First-principles data

DFT (PBE) gives the (111) vacancy-ordered double perovskite cesium hexachlorotellurate surface (18.7 Å thick) a surface formation energy of 0.05 J/m2. DFT (PBE) gives the (010) C2Hf4N3Zr surface (space group Imm2, orthorhombic) (4.6 Å thick) a surface formation energy of 1.68 J/m2. DFT (PBE) predicts that the (100) Pt2Mo-type Ni2V surface (5.1 Å thick) has a surface formation energy of 2.65 J/m2. RPBE+D3(BJ) gives the (110) surface of ZnTe (space group F-43m) (6.6 Å film) (remark: doubtful: it includes the strain energy of another functional's geometry) a surface formation energy of 0.65 J/m2. Experimentally, the (110) surface of ZnTe (F-43m) has a surface energy of 0.56 J/m² ((110) face, fracture energy, fracture experiments). DFT (PBEsol) gives the (110) surface of Na2Mg2SbAs (space group Pmma) (9.0 Å film) a surface formation energy of 0.56 J/m2. PET-OMat-S (machine-learned potential) gives a (110) slab of FeAl (iron monoaluminide) (space group Pm-3m, cubic) (8.1 Å thick) a surface formation energy of 1.84 J/m2. PBE+D3(BJ) predicts that the (11-20) surface of MgZn3O4 (space group P3m1) (4.9 Å film) (remark: doubtful: it includes the strain energy of another functional's geometry) has a surface formation energy of 1.56 J/m2. DFT (PBE) gives the (10-10) hexagonal caesium cadmium bromide surface (19.8 Å thick) a surface formation energy of 0.08 J/m2. PET-OMAD-S (machine-learned potential) predicts that the (100) surface of Pd2GeSi (space group Pmn21) (8.7 Å film) has a surface formation energy of 1.39 J/m2. DFT (PBE) gives a (100) slab of PtBi2 (platinum dibismuthide) (space group I4/mmm, tetragonal) (6.8 Å thick) a surface formation energy of 0.59 J/m2. SevenNet-0 (machine-learned potential) predicts that the (100) surface of Al5P4As (space group I-4) (4.4 Å film) has a surface formation energy of 1.05 J/m2. DFT (PBE) predicts that the (11-20) surface of wurtzite GaP (space group P63mc) (5.8 Å film) has a surface formation energy of 0.70 J/m2. When GaP (zinc-blende, F-43m) is measured, the surface energy is 1.9 J/m² ((110) face). MEAM (force field) gives a (110) slab of Ni (nickel) (6.2 Å thick) a surface formation energy of 2.18 J/m2. In experiments on Ni (Fm-3m), the mean surface energy is 2.28 J/m² (crystal-vapor). SevenNet-0 (machine-learned potential) predicts that the (010) GeNi2Si surface (space group P2_1/m, monoclinic) (3.4 Å thick) has a surface formation energy of 1.14 J/m2. SCAN predicts that the (110) SSeZr surface (space group Imma, orthorhombic) (10.7 Å thick) (remark: doubtful: it includes the strain energy of another functional's geometry) has a surface formation energy of 0.52 J/m2. r2SCAN meta-GGA gives the (100) surface of Co2Si (space group Pnma) (9.8 Å film) (remark: doubtful: it includes the strain energy of another functional's geometry) a surface formation energy of 2.28 J/m2.